Cr₂Ga (I4/mmm) by RPA@r2SCAN => formation energy -0.08 eV per atom
CoPdGe2 (Pmc21), 1 + 1 superlattice by HSE06 (remark: doubtful: it includes the strain energy of another functional's geometry) => formation energy -0.28 eV per atom